Computed values

Task: estimate the RS-DDH result for Li2Sc2SiS6 (space group Cc).
Answer: calculated minimum direct band gap 4.245 eV

Task: estimate the LDA (VWN) result for anti-ReO3 Cu3N (applied [001]–[110] shear of +1.8%) (remark: doubtful: the gap is so narrow that the bands may be crossed or inverted).
Answer: calculated minimum direct band gap 0.584 eV
Measurements on Cu3N (Pm-3m) find a smallest direct gap of 2.22 eV (film, deposited at N2 flow ratio 0.7, 5.0 Pa, Tauc plot).